Crystal, Case, Functional, Remark, Result
W(110) (clean surface), "reaction Mo(NtBu)2(NMe2)2 → Mo(NtBu)2(NMe2)* + NMe2* (Mo(NtBu)2(NMe2)2 = bis(tert-butylimido)bis(dimethylamido)molybdenum) at a full inhibitor layer of acetylacetone (enol) (bound by Hacac → C5H7O2* + ½ H2; 2.7 per nm²), in-plane cell area 1.48 nm²", r²SCAN+rVV10, "not checked against measurements; from a constrained structure, not a true saddle", "transition-state energy relative to the separated reactants 3.39 eV; reaction barrier from the adsorbed state 4.28 eV; ΔE_TS, inhibited minus uninhibited surface, each at its best site 8.83 eV"
"solid Sn(C6H12NS2)2(C4H9)2 (C6H12NS2 has SMILES CCCCN(C)C(=S)[S-], C4H9 has SMILES [CH2-]CCC)", "molecular solid, space group: C2/c, formula units per primitive cell: 2", PBE0-D4//rev-vdW-DF2, "the same calculation in rev-vdW-DF2 missed its lab check on differences between like compounds; melting and decomposition are ignored; this method overstates metal-organics' vapor pressures, on average over tenfold", base-10 logarithm of the vapor pressure in Pa at 25 °C -8.0; base-10 logarithm of the vapor pressure in Pa at 225 °C 3.5; base-10 logarithm of the vapor pressure in Pa at 275 °C 5.1; base-10 logarithm of the vapor pressure in Pa at 325 °C 6.3; sublimation point at 1 Torr 460 K
Co(iPr-amd)2/purge/Si2H6/purge thermal ALD process for CoSi2 on CoSi2(111) (Si termination), "doses: 10 Pa for 2 s then 100 Pa for 10 s, with 5 s purges, iPr-amd: N,N'-diisopropylacetamidinate", a mean-field microkinetic model on rev-vdW-DF2 (worse than guessing on published processes), "this model missed its lab check; growth from the precursor alone may be false; the precursor already loosens a ligand as it lands; the model has no sink for the precursor's carbon, so any that stays limits growth; saturation is unsure, as dense layers rebuild the surface; unlimited, CVD-like growth from an endless supply of gas, with solid C favoured", net Co gain per ALD cycle at a substrate temperature of 300 °C 1.9 atoms/nm²; net Si gain per ALD cycle at a substrate temperature of 300 °C 3.9 atoms/nm²
ALD surface step NH3* + F* → NH2* + HF* on the Al-terminated γ-TiAl(110) slab, -, optB88-vdW//rev-vdW-DF2, not checked against measurements, reaction energy with each species adsorbed separately 1.11 eV
Ru(0001) (clean surface), "reaction Ru(EtCp)(dmpd) → C14H19Ru* + H* (by C-H scission; Ru(EtCp)(dmpd) = (2,4-dimethylpentadienyl)(ethylcyclopentadienyl)ruthenium) at a full inhibitor layer of trimethoxy(propyl)silane (bound by Si(nPr)(OMe)3 → SiC6H15O3* + ½ H2; 1.9 per nm²), 1.57 nm² supercell, gas pressure 10 Pa", transition-state theory on rev-vdW-DF2//r²SCAN+rVV10, "not checked against measurements; a product has no bond to the surface, and might desorb; an unconfirmed saddle; assumes that the H is carried off; with estimated vibrations", "base-10 logarithm of the per-site net rate in s⁻¹ at 150 °C, assuming no competing reactions -15.4; base-10 logarithm of the per-site net rate in s⁻¹ at 250 °C, assuming no competing reactions -12.7; base-10 logarithm of the per-site net rate in s⁻¹ at 350 °C, assuming no competing reactions -10.8"
P in place of one Si atom 4.6 Å below the Si/Ti-terminated C54-TiSi2(131) surface, axes a < b < c, RPBE on rescaled rev-vdW-DF2 geometries, the same calculation in rev-vdW-DF2 missed its lab check on pure metals, "substitution energy of P for Si (P referenced to gas-phase PH3 minus 3/2 H2, Si to solid Si) -0.25 eV"
gas-phase dissociative ionization e⁻ + SnCl2(NEt2) → SnCl(NEt2) + Cl⁺ + 2 e⁻, -, B2GP-PLYP-D3(BJ)//ωB97X-D3(BJ), not checked against measurements, 0 K thermochemical threshold energy 15.02 eV
InGaZnO4 (R3m) with Ge on 25% of the Ga sites (3.1×10²¹ cm⁻³), "crystal with Ga and Zn in separate layers, periodic array of neutral dopants, at the undoped r2SCAN lattice, no spin-orbit coupling", LAK on r²SCAN geometries, not checked against measurements, "dopant-induced VB edge shift (host-core reference) -0.132 eV; fraction of spectral weight preserved at the valence band edge 98 %; Ge contribution to the valence band maximum 0.1 %; shift of the conduction band minimum on doping, referenced to the host atomic cores -0.282 eV; Bloch spectral weight of the CB edge 97 %; CBM weight on Ge 8.1 %"
single Cu dopant replacing a host atom 3.0 Å under the Mo(100) surface, -, rev-vdW-DF2, -, height h of Cu above the top atoms of the bare surface -3.08 angstrom; Cu displacement from the ideal lattice site 0.06 angstrom; d_min(Cu–Mo) 2.69 angstrom; partial charge on Cu from Bader analysis -0.29 e; largest atomic displacement in the host lattice 0.20 angstrom
gaseous ReO3Br, name: bromotrioxorhenium, ωB97M-V//ωB97X-D3(BJ), -, energy of the optimised cation relative to the vertically ionised molecule -0.18 eV; change in anion energy upon geometry optimization from the neutral structure -0.51 eV
a-In–Ga–Zn–O with cation ratio In:Ga:Zn = 1:1:2, "O atom (bonded to 1 In, 1 Ga and 1 Zn; 2.73 Å from the defect) at interstitial H (charge -1; as H on metal; nearest metals Ga at 1.6 Å, Ga at 2.4 Å, In at 2.4 Å, Zn at 2.5 Å and Zn at 3.2 Å)", r²SCAN, such values missed their lab check; a learned potential made the glass; usually not the lowest form at this charge, ¹⁷O NMR quadrupolar coupling parameter C_Q 3.68 MHz; asymmetry parameter η of the electric field gradient tensor 0.59
isolated iron atom on a free-standing hexagonal BN monolayer with a single nitrogen vacancy, -, r²SCAN+rVV10, this method missed its lab check, E_sheet + E_free atom − E_sheet+atom at the most stable site 3.81 eV; transition-state energy for penetration relative to the free atom -0.72 eV; ΔE at the most stable site vs. bulk Fe 1.07 eV; relative energy of the pass-through transition state (zero: Fe atom in its bulk) 4.16 eV; energy at the global minimum site vs. adatom on the pristine sheet -3.42 eV; energy at the top of the pass-through path measured from the adatom state on the pristine monolayer -0.33 eV